{"compound": "CrMnTe2I", "space_group": "#62", "method": "r2SCAN+rVV10", "maximum local magnetic moment [μB]": 4.42, "magnetisation μ0M [T]": 0.67, "magnetic energy difference ΔE = E_other − EFM (lowest-energy other order) [meV per magnetic atom]": 6.8}